Simulation summary

We ran HSE06 on r2SCAN geometries on an O atom (bonded to 4 Zn at 1.95 to 2.09 Å) in amorphous InZnO_x (In/Zn = 1/3) (pristine, quenched model 7) (remark: such values missed their lab check; a learned potential made the glass) and found that its C_Q(¹⁷O) is 1.99 MHz. When an O atom (bonded to 2 In and 1 Ga at 1.88 to 2.11 Å) in amorphous InGaO_x (In/Ga = 3/1) (pristine, quenched model 6) is calculated with r²SCAN (remark: such values missed their lab check; a learned potential made the glass), the C_Q(¹⁷O) is 4.29 MHz and the quadrupole asymmetry parameter η is 0.36. We ran r²SCAN on an O atom (bonded to 2 Ga and 1 Zn at 1.82 to 2.08 Å) in amorphous Ga-Zn oxide (Ga:Zn = 5:1) (defect-free, quenched sample 7) (remark: such values missed their lab check; a learned potential made the glass) and found that its C_Q(¹⁷O) is 5.94 MHz and its quadrupole asymmetry parameter η is 0.30. We ran HSE06 on r2SCAN geometries on an O atom (bonded to 1 In, 1 Ga and 2 Zn at 1.88 to 2.20 Å) in amorphous InGaZnO4 quenched at 3 K/ps (pristine, quenched model 6) (remark: such values missed their lab check; a learned potential made the glass) and found that its C_Q(¹⁷O) is 1.62 MHz. When an O atom (bonded to 1 Ga and 3 Zn; to 1 Ga and 2 Zn without the defect; 2.82 Å from the defect) at an O vacancy holding one H (charge -1; as H on metal; the missing O was bonded to 3 Ga; nearest metals Ga at 1.5 Å, Ga at 1.7 Å, Ga at 2.1 Å, Zn at 3.6 Å and Ga at 3.6 Å) in amorphous GaZnO_x (Ga/Zn = 2/1) is calculated with r²SCAN (remark: such values missed their lab check; a learned potential made the glass; metals trap two of the electrons), the C_Q(¹⁷O) is -3.03 MHz and the quadrupole asymmetry parameter η is 0.78. When an O atom (of a hydroxyl; neighbours Zn at 1.97 Å (which has 5 O), In at 2.18 Å (5 O); H at 0.974 Å; 0.97 Å from the defect) at interstitial H (charge -1; as a hydroxyl; nearest metals Zn at 2.5 Å, In at 2.6 Å, In at 2.6 Å, In at 2.7 Å and In at 3.1 Å) in amorphous InZnO_x (In/Zn = 5/1) is calculated with HSE06 on r2SCAN geometries (remark: such values missed their lab check; a learned potential made the glass; it may ionize in a larger cell; metals trap two of the electrons, and in HSE06 such forms are almost never as stable as charge +1; includes a lasting rearrangement of the glass; the sign means little, as η is near 1), the C_Q(¹⁷O) is 6.11 MHz and the quadrupole asymmetry parameter η is 0.82. We ran LAK on r2SCAN geometries on an O atom (bonded to 3 Ga; 3.25 Å from the defect) at an O vacancy with one H 2.0 Å away (charge -1; as H on metal; the missing O was bonded to 1 In and 2 Ga; the metals nearest to the vacant site are Ga at 1.5 Å, In at 1.6 Å, Ga at 2.3 Å, Ga at 3.3 Å and Zn at 3.6 Å) in In-Ga-Zn oxide (amorphous, 1:4:1 metal atomic ratio) (remark: such values missed their lab check; a learned potential made the glass; metals trap two of the electrons, and in HSE06 such forms are almost never as stable as charge +1) and found that its C_Q(¹⁷O) is 3.97 MHz. When an O atom (bonded to 3 Ga; 3.22 Å from the defect) at an O vacancy (charge +2; the missing O was bonded to 1 In and 2 Ga; nearest metals Ga at 2.4 Å, Ga at 2.6 Å, In at 2.6 Å, In at 3.0 Å and Ga at 3.1 Å) in amorphous In-Ga oxide (In:Ga = 1:5) is calculated with LAK on r2SCAN geometries (remark: such values missed their lab check; a learned potential made the glass; includes a lasting rearrangement of the glass), the C_Q(¹⁷O) is 5.14 MHz. We ran r²SCAN on an O atom (bonded to 1 In and 2 Ga at 1.87 to 2.18 Å) in amorphous InGaO_x (In/Ga = 1/2) (pristine, quenched model 5) (remark: such values missed their lab check; a learned potential made the glass) and found that its C_Q(¹⁷O) is 4.91 MHz and its quadrupole asymmetry parameter η is 0.34. When an O atom (bonded to 1 In and 2 Zn at 1.91 to 2.08 Å) in amorphous InZnO_x (In/Zn = 2/1) (pristine, quenched model 8) is calculated with r²SCAN (remark: such values missed their lab check; a learned potential made the glass), the C_Q(¹⁷O) is 5.31 MHz and the quadrupole asymmetry parameter η is 0.31. When an O atom (bonded to 2 In and 2 Zn; to 2 In and 3 Zn without the defect; 2.59 Å from the defect) at an O vacancy (charge +2; the missing O was bonded to 1 In and 3 Zn; nearest metals Zn at 2.1 Å, Zn at 2.3 Å, In at 2.6 Å, Zn at 2.9 Å and Zn at 2.9 Å) in amorphous InZnO_x (In/Zn = 1/2) is calculated with r²SCAN (remark: such values missed their lab check; a learned potential made the glass), the C_Q(¹⁷O) is -3.00 MHz and the quadrupole asymmetry parameter η is 0.39. We ran HSE06 on r2SCAN geometries on an O atom (bonded to 2 In and 1 Ga at 1.83 to 2.18 Å) in amorphous In-Ga oxide (In:Ga = 1:1) (defect-free, quenched sample 7) (remark: such values missed their lab check; a learned potential made the glass) and found that its C_Q(¹⁷O) is 3.13 MHz. We ran LAK on r2SCAN geometries on an O atom (bonded to 4 In; 3.61 Å from the defect) at an O vacancy (charge 0; the missing O was bonded to 3 In; nearest metals In at 1.7 Å, In at 1.9 Å, In at 2.0 Å, In at 3.6 Å and Zn at 3.7 Å) in In-Ga-Zn oxide (amorphous, 3:1:1 metal atomic ratio) (remark: such values missed their lab check; a learned potential made the glass; the sign means little, as η is near 1) and found that its C_Q(¹⁷O) is -1.55 MHz. When an O atom (neighbours Zn at 1.95 Å (which has 5 O), Zn at 1.99 Å (4 O), Zn at 2.02 Å (4 O), In at 2.08 Å (4 O); 2.54 Å from the defect) at interstitial H (charge -1; as H on metal; nearest metals Zn at 1.7 Å, In at 1.9 Å, In at 2.8 Å, Zn at 2.8 Å and Zn at 2.9 Å) in amorphous InZnO_x (In/Zn = 1/5) is calculated with LAK on r2SCAN geometries (remark: such values missed their lab check; a learned potential made the glass; usually not the lowest form at this charge), the C_Q(¹⁷O) is 1.43 MHz and the quadrupole asymmetry parameter η is 0.39. We ran r²SCAN on an O atom (bonded to 2 In and 2 Zn at 1.98 to 2.35 Å) in amorphous In-Ga-Zn oxide (In:Ga:Zn = 2:1:3) (defect-free, quenched sample 7) (remark: such values missed their lab check; a learned potential made the glass) and found that its C_Q(¹⁷O) is 2.22 MHz and its quadrupole asymmetry parameter η is 0.65. We ran LAK on r2SCAN geometries on an O atom (bonded to 1 Ga and 3 Zn; 2.61 Å from the defect) at an O vacancy with one H 2.5 Å away (charge -1; as H on metal; the missing O was bonded to 1 Ga and 2 Zn; the metals nearest to the vacant site are Ga at 1.6 Å, Zn at 1.7 Å, Zn at 2.2 Å, Ga at 2.9 Å and Ga at 3.3 Å) in amorphous GaZnO_x (Ga/Zn = 1/1) (remark: such values missed their lab check; a learned potential made the glass; metals trap two of the electrons) and found that its C_Q(¹⁷O) is 3.21 MHz. We ran HSE06 on r2SCAN geometries on an O atom (bonded to 1 Ga and 2 Zn; 3.70 Å from the defect) at an O vacancy holding one H (charge +1; as H on metal; the missing O was bonded to 2 Ga and 1 Zn; nearest metals Zn at 1.9 Å, Ga at 2.0 Å, Ga at 2.4 Å, Zn at 3.2 Å and Ga at 3.3 Å) in amorphous Ga-Zn oxide (Ga:Zn = 1:2) (remark: such values missed their lab check; a learned potential made the glass) and found that its C_Q(¹⁷O) is 5.37 MHz. When an O atom (bonded to 4 In; 3.90 Å from the defect) at an O vacancy (charge 0; the missing O was bonded to 4 In; nearest metals In at 1.7 Å, In at 2.1 Å, In at 2.1 Å, In at 2.3 Å and Ga at 3.3 Å) in In-Ga-Zn oxide (amorphous, 3:2:1 metal atomic ratio) is calculated with r²SCAN (remark: such values missed their lab check; a learned potential made the glass), the C_Q(¹⁷O) is 2.72 MHz and the quadrupole asymmetry parameter η is 0.75. When an O atom (bonded to 1 In and 2 Zn at 1.90 to 2.05 Å) in amorphous In-Ga-Zn oxide (In:Ga:Zn = 5:1:3) (defect-free, quenched sample 5) is calculated with HSE06 on r2SCAN geometries (remark: such values missed their lab check; a learned potential made the glass), the C_Q(¹⁷O) is 4.65 MHz. When an O atom (bonded to 2 In and 2 Zn; 3.75 Å from the defect) at an O vacancy with one H 2.2 Å away (charge -1; as H on metal; the missing O was bonded to 2 In and 1 Zn; the metals nearest to the vacant site are Zn at 1.7 Å, In at 1.7 Å, In at 1.9 Å, Zn at 3.1 Å and Zn at 3.5 Å) in amorphous InZnO_x (In/Zn = 1/1) is calculated with LAK on r2SCAN geometries (remark: such values missed their lab check; a learned potential made the glass; it may ionize in a larger cell; metals trap two of the electrons, and in HSE06 such forms are almost never as stable as charge +1), the C_Q(¹⁷O) is -2.33 MHz. When an O atom (bonded to 3 Ga; 3.78 Å from the defect) at interstitial H (charge +1; as a hydroxyl; nearest metals Ga at 2.5 Å, Ga at 2.5 Å, Ga at 2.8 Å, Ga at 2.9 Å and Ga at 3.2 Å) in glassy Ga2O3 is calculated with HSE06 on r2SCAN geometries (remark: such values missed their lab check; a learned potential made the glass; includes a lasting rearrangement of the glass), the C_Q(¹⁷O) is 6.26 MHz. When an O atom (of a hydroxyl; neighbours Zn at 2.08 Å (which has 5 O), In at 2.23 Å (6 O), In at 2.28 Å (7 O); H at 0.973 Å; 0.97 Å from the defect) at interstitial H (charge +1; as a hydroxyl; nearest metals Zn at 2.5 Å, In at 2.7 Å, Zn at 2.7 Å, In at 2.8 Å and Ga at 3.1 Å) in In-Ga-Zn oxide (amorphous, 2:3:1 metal atomic ratio) is calculated with HSE06 on r2SCAN geometries (remark: such values missed their lab check; a learned potential made the glass; includes a lasting rearrangement of the glass), the C_Q(¹⁷O) is -4.94 MHz and the quadrupole asymmetry parameter η is 0.18. When an O atom (bonded to 1 In and 2 Ga; 2.95 Å from the defect) at an O vacancy holding one H (charge +1; as H on metal; the missing O was bonded to 1 Ga and 2 Zn; nearest metals Ga at 1.9 Å, Zn at 1.9 Å, Zn at 2.5 Å, Ga at 3.3 Å and Zn at 3.4 Å) in In-Ga-Zn oxide (amorphous, 1:1:2 metal atomic ratio) is calculated with LAK on r2SCAN geometries (remark: such values missed their lab check; a learned potential made the glass), the C_Q(¹⁷O) is 5.59 MHz. When an O atom (bonded to 4 In at 2.09 to 2.24 Å) in In-Ga-Zn oxide (amorphous, 10:1:1 metal atomic ratio) (pristine, quenched model 6) is calculated with r²SCAN (remark: such values missed their lab check; a learned potential made the glass), the C_Q(¹⁷O) is 3.28 MHz and the quadrupole asymmetry parameter η is 0.28. When an O atom (bonded to 2 Ga and 1 Zn at 1.88 to 2.03 Å) in amorphous In-Ga-Zn oxide (In:Ga:Zn = 1:2:1) (defect-free, quenched sample 5) is calculated with HSE06 on r2SCAN geometries (remark: such values missed their lab check; a learned potential made the glass), the C_Q(¹⁷O) is 4.01 MHz. We ran LAK on r2SCAN geometries on an O atom (bonded to 4 In; to 4 In and 1 Ga without the defect; 2.60 Å from the defect) at an O vacancy with one H 4.1 Å away (charge -1; as H on metal; the missing O was bonded to 1 In and 2 Ga; the metals nearest to the vacant site are In at 1.6 Å, In at 1.6 Å, In at 2.9 Å, In at 3.2 Å and Ga at 3.5 Å) in amorphous InGaO_x (In/Ga = 2/1) (remark: such values missed their lab check; a learned potential made the glass; metals trap two of the electrons, and in HSE06 such forms are almost never as stable as charge +1) and found that its C_Q(¹⁷O) is 1.89 MHz. We ran LAK on r2SCAN geometries on an O atom (bonded to 1 In, 1 Ga and 1 Zn; 3.27 Å from the defect) at an O vacancy (charge +2; the missing O was bonded to 1 In and 3 Zn; nearest metals Zn at 1.8 Å, Zn at 2.0 Å, Zn at 2.2 Å, In at 2.4 Å and Ga at 3.5 Å) in In-Ga-Zn oxide (amorphous, 1:1:4 metal atomic ratio) (remark: such values missed their lab check; a learned potential made the glass) and found that its C_Q(¹⁷O) is 3.54 MHz. We ran LAK on r2SCAN geometries on an O atom (neighbours Ga at 1.80 Å (which has 4 O), Ga at 1.83 Å (4 O), Zn at 2.14 Å (3 O); 3.13 Å from the defect) at interstitial H (charge -1; as H on metal; nearest metals Zn at 1.6 Å, Zn at 1.8 Å, Zn at 3.1 Å, Zn at 3.2 Å and Ga at 3.3 Å) in amorphous GaZnO_x (Ga/Zn = 1/5) (remark: such values missed their lab check; a learned potential made the glass; usually not the lowest form at this charge) and found that its C_Q(¹⁷O) is -4.33 MHz and its quadrupole asymmetry parameter η is 0.72.